Simulation summary

DFT-r2SCAN gives the (100) face of MgB₂C₂ (Pnnm) an ionization potential (IP) of 2.51 eV.
DFT-r2SCAN predicts that the (001) face of Cs₆Cu₃MnTa₂Se₄S₈ (Fddd) has an ionization potential (IP) of 4.15 eV.
r2SCAN+U gives the (110) face of Mn₅O₈ (P4₃32) an ionization potential (IP) of 6.60 eV.
DFT-r2SCAN gives the (0001) face of LuMo(PO₄)₃ (R3̄) an ionization potential (IP) of 8.04 eV.
DFT-r2SCAN gives the (011) face of La₂NiPtO₆ (P2₁/c) an ionization potential (IP) of 4.13 eV.
DFT-r2SCAN gives the (100) face of Li₂GeOSe₂ (Cmc2₁) an ionization potential (IP) of 5.54 eV.
DFT-r2SCAN gives the (110) face of CuBe₂AlS₄ (Pmn2₁) an ionization potential (IP) of 5.81 eV.
r2SCAN+rVV10 gives the (210) face of Cs₆TlPb₅Br₁₈ (P1̄) an ionization potential (IP) of 5.39 eV.